Calculations on AlCl3 adsorbed on AlN(0001) with NH2 on 3/4 of the top Al atoms and NH3 on the remaining 1/4 (not dissociated, surface concentration 1.00E14 cm-2) with r2SCAN+rVV10 (remark: the slab has an unscreened polarization field) yield a sum of the net atomic Bader charges over the adsorbate of 0.08 e and a change in vacuum level on adsorption of 2.75 eV.
Calculations on Co(CO)3(NO) adsorbed on Ir(111), with a quarter layer of O in fcc hollows (2×2) (coverage 0.98 per nm², intact) with r2SCAN+rVV10 (remark: partly dissociated, with a bond stretched by over 18%; at best metastable, as a reacted form is lower in r2SCAN+rVV10) yield a sum of the net atomic Bader charges over the adsorbate of -0.29 e and a work function change upon adsorption of -0.18 eV.
Calculations on HfCl<sub>4</sub> adsorbate on a bare m-HfO<sub>2</sub>(001) slab (coverage 0.95 per nm², intact) with r2SCAN+rVV10 (remark: partly dissociated, with a bond stretched by over 18%; the surface is metastable, as it has a lower form; a bond of the surface opens) yield a sum of the net atomic Bader charges over the adsorbate of -0.13 e and a change in vacuum level on adsorption of 0.80 eV.
Calculations on BuOH adsorbed on amorphous SiO2 with 4.1 OH per nm² (coverage 0.69 per nm², intact) with r2SCAN+rVV10 (remark: one small patch, and a learned potential made the glass; the surface is metastable, as it has a lower form) yield a sum of the net atomic Bader charges over the adsorbate of 0.05 e and a change in vacuum level on adsorption of -0.16 eV.
With rev-vdW-DF2, we obtain for cyclo-CH(O)CH<sub>2</sub>CH<sub>2</sub>CHCHCH adsorbed on Ru(10-15) a Bader net charge Q<sub>ads</sub> of -0.81 e, a ΔΦ upon adsorption (1 adsorbate per 1.35 nm²) of -0.60 eV and a highest-frequency harmonic mode of the adsorbate of 3058 1/cm.
Calculations on AlH<sub>3</sub>Cl* on Co(0001) with rev-vdW-DF2 yield a Bader net charge Q<sub>ads</sub> of 0.18 e, a ΔΦ upon adsorption (1 adsorbate per 0.85 nm²) of 0.36 eV and a highest-frequency harmonic mode of the adsorbate of 1666 1/cm.
With r2SCAN+rVV10, we obtain for OH on the bare Ta-terminated θ-TaN(0001) surface (coverage 1.12 per nm², intact) (remark: the surface is metastable, as it has a lower form; at best metastable, as a reacted form is lower in r2SCAN+rVV10) a sum of the net atomic Bader charges over the adsorbate of -0.70 e, a work function change upon adsorption of -0.60 eV and a modulus of the adsorbate's Hirshfeld-projected spin magnetic moment of 0.00 μB.
Calculations on atomic I adsorbed on Si-terminated CoSi2(111) precovered with 16.1 Si per nm² (1.12 nm² cell) with rev-vdW-DF2 yield a Bader net charge Q<sub>ads</sub> of -0.44 e, an adsorption-induced work function change of -0.02 eV and a highest-frequency harmonic mode of the adsorbate of 141 1/cm.
Calculations on SiCl(CH3)2 adsorbed on Ni(111) with rev-vdW-DF2 yield a Bader net charge Q<sub>ads</sub> of 0.18 e, a ΔΦ upon adsorption (1 adsorbate per 0.85 nm²) of -0.61 eV and a highest-frequency harmonic mode of the adsorbate of 3016 1/cm.
Calculations on SiHOC(CH3)(CHC(CH3)(O)) adsorbed on Mo(111) with rev-vdW-DF2 yield a Bader net charge Q<sub>ads</sub> of -1.59 e, a ΔΦ upon adsorption (1 adsorbate per 1.2 nm²) of -0.28 eV and a highest-frequency harmonic mode of the adsorbate of 3030 1/cm.
Calculations on CH3CH(CH3)NCCHN adsorbed on Al/Co-terminated CoAl(110) with rev-vdW-DF2 yield a Bader net charge Q<sub>ads</sub> of -2.12 e, a ΔΦ upon adsorption (1 adsorbate per 0.91 nm²) of -1.03 eV and a highest-frequency harmonic mode of the adsorbate of 3038 1/cm.
Calculations on atomic N adsorbed on Co/Si-terminated CoSi(100) precovered with 9.4 SiCl per nm² (1.17 nm² cell) with rev-vdW-DF2 yield a Bader net charge Q<sub>ads</sub> of -1.87 e, an adsorption-induced work function change of -0.01 eV and a highest-frequency harmonic mode of the adsorbate of 673 1/cm.
With r2SCAN+rVV10, we obtain for atomic Cl adsorbed on Si(111), with one Cl on each top Si atom (coverage 0.87 per nm²) (remark: a bond of the surface opens) a sum of the net atomic Bader charges over the adsorbate of -0.74 e, a change in vacuum level on adsorption of -0.04 eV and a modulus of the adsorbate's Hirshfeld-projected spin magnetic moment of 0.10 μB.
Calculations on adsorption system of Cr(CO)<sub>6</sub> on hydroxylated ZrO<sub>2</sub>(-111) (monoclinic phase), 4.5 bridging OH nm^-2 (coverage 0.75 per nm², intact) with r2SCAN+rVV10 yield a sum of the net atomic Bader charges over the adsorbate of -0.03 e and a change in vacuum level on adsorption of -0.21 eV.
Calculations on HNMe2 adsorbed on fluorinated rutile TiO2(110), with 5.2 terminal F and 5.2 bridging F per nm² (coverage 0.87 per nm², intact) with r2SCAN+rVV10 (remark: the surface is metastable, as it has a lower form) yield a sum of the net atomic Bader charges over the adsorbate of 0.29 e and a change in vacuum level on adsorption of -1.21 eV.
With rev-vdW-DF2, we obtain for RhCl₂/Rh(211) a Bader net charge Q<sub>ads</sub> of -0.55 e, a ΔΦ upon adsorption (1 adsorbate per 1.07 nm²) of 0.09 eV and a highest-frequency harmonic mode of the adsorbate of 243 1/cm.
Calculations on CH<sub>3</sub>CH<sub>2</sub>CH<sub>2</sub>CH<sub>2</sub> on the Ni/Si-terminated NiSi(010) surface (b < a < c setting) with rev-vdW-DF2 yield a Bader net charge Q<sub>ads</sub> of -0.62 e, a ΔΦ upon adsorption (1 adsorbate per 1.16 nm²) of -0.43 eV and a highest-frequency harmonic mode of the adsorbate of 3008 1/cm.
Calculations on adsorbed CH<sub>3</sub>C on Sc–Si-terminated ScSi(010) (lattice constants ordered c < a < b) with rev-vdW-DF2 yield a Bader net charge Q<sub>ads</sub> of -1.71 e, a ΔΦ upon adsorption (1 adsorbate per 1.16 nm²) of 0.01 eV and a highest-frequency harmonic mode of the adsorbate of 2958 1/cm.
Calculations on an adsorbed F atom on Ge(100)-2×1 with each dimer capped by one SH and one H and all SH groups along one side of the row (coverage 0.78 per nm²) with r2SCAN+rVV10 (remark: a bond of the surface opens) yield a sum of the net atomic Bader charges over the adsorbate of -0.77 e, a change in vacuum level on adsorption of 0.04 eV and a modulus of the adsorbate's Hirshfeld-projected spin magnetic moment of 0.01 μB.
With r2SCAN+rVV10, we obtain for AlH3(NMe3) adsorbed on bare C54-TiSi2(001) (coverage 0.64 per nm², intact) (remark: the thin slab distorts; the surface is metastable, as it has a lower form) a sum of the net atomic Bader charges over the adsorbate of 0.05 e and a work function change upon adsorption of -0.57 eV.
With r2SCAN+rVV10, we obtain for SiHMe3 adsorbed on fluorinated α-Al2O3(0001), with 15.3 bridging F per nm² (coverage 0.73 per nm², intact) a sum of the net atomic Bader charges over the adsorbate of 0.03 e and a change in vacuum level on adsorption of -0.12 eV.
With r2SCAN+rVV10, we obtain for CH<sub>4</sub>(ads) on Si<sub>0.5</sub>Ge<sub>0.5</sub>(100)-(2×1)-H, with two H per dimer, one on each atom (coverage 0.82 per nm², intact) (remark: one random arrangement of the alloy) a sum of the net atomic Bader charges over the adsorbate of -0.01 e and a change in vacuum level on adsorption of -0.04 eV.
With r2SCAN+rVV10, we obtain for pyrrole adsorbed on amorphous Si3N4 with 4.3 NH2 and 4.3 NH per nm² (coverage 0.86 per nm², intact) (remark: one small patch, and a learned potential made the glass; the surface is metastable, as it has a lower form) a sum of the net atomic Bader charges over the adsorbate of -0.01 e and a change in vacuum level on adsorption of 0.56 eV.
Calculations on octafluorocyclobutane adsorbed on bare Cu(111) (coverage 1.14 per nm², intact) with r2SCAN+rVV10 yield a sum of the net atomic Bader charges over the adsorbate of -0.09 e and a work function change upon adsorption of -0.22 eV.
Calculations on the CH<sub>2</sub>CHCHC–MoSi<sub>2</sub>(110) adsorption system (tetragonal substrate, molybdenum/silicon surface termination) with rev-vdW-DF2 yield a Bader net charge Q<sub>ads</sub> of -2.31 e, a ΔΦ upon adsorption (1 adsorbate per 1.25 nm²) of -0.23 eV and a highest-frequency harmonic mode of the adsorbate of 3041 1/cm.
Calculations on Al(CH3CH(CH2)CH3)3 adsorbed on Al/Ni-terminated NiAl(110) precovered with 3.0 (Cp) per nm² (1.64 nm² cell) with rev-vdW-DF2 (remark: it may split as it lands) yield a Bader net charge Q<sub>ads</sub> of -0.02 e, an adsorption-induced work function change of 0.47 eV and a highest-frequency harmonic mode of the adsorbate of 3014 1/cm.
Calculations on TiCl<sub>4</sub> on 4H-SiC(000-1) terminated by one H atom per surface C atom (coverage 1.02 per nm², intact) with r2SCAN+rVV10 (remark: the gap nearly closes, so it's sensitive to the cell and method) yield a sum of the net atomic Bader charges over the adsorbate of -0.09 e and a change in vacuum level on adsorption of 0.44 eV.
Calculations on HCO adsorbed on N/Ti-terminated TiN(100) with rev-vdW-DF2 yield a Bader net charge Q<sub>ads</sub> of -0.10 e, a ΔΦ upon adsorption (1 adsorbate per 1.07 nm²) of 0.31 eV and a highest-frequency harmonic mode of the adsorbate of 2907 1/cm.
With r2SCAN+rVV10, we obtain for hexafluoroacetylacetone (enol) adsorbed on amorphous Si2N2O with 1.7 NH2, 3.4 OH and 3.4 NH per nm² (coverage 0.85 per nm², intact) (remark: one small patch, and a learned potential made the glass; the surface is metastable, as it has a lower form; at best metastable, as a reacted form is lower in r2SCAN+rVV10) a sum of the net atomic Bader charges over the adsorbate of -0.51 e and a change in vacuum level on adsorption of 0.31 eV.
Calculations on HCl adsorbed on GaAs(100)-(2×2), ending in As-S pairs (coverage 0.78 per nm², intact) with r2SCAN+rVV10 yield a sum of the net atomic Bader charges over the adsorbate of -0.05 e and a change in vacuum level on adsorption of 0.08 eV.
With r2SCAN+rVV10, we obtain for the enol tautomer of acetylacetone adsorbed on bare W(110) (coverage 0.88 per nm², intact) a sum of the net atomic Bader charges over the adsorbate of -1.36 e and a work function change upon adsorption of -1.08 eV.
Calculations on atomic F adsorbed on fluorinated β-Ga2O3(010), with 2.9 terminal F and 8.7 bridging F per nm² (coverage 0.73 per nm²) with r2SCAN+rVV10 (remark: the surface is metastable, as it has a lower form; a bond of the surface opens) yield a sum of the net atomic Bader charges over the adsorbate of -0.78 e, a change in vacuum level on adsorption of 0.56 eV and a modulus of the adsorbate's Hirshfeld-projected spin magnetic moment of 0.00 μB.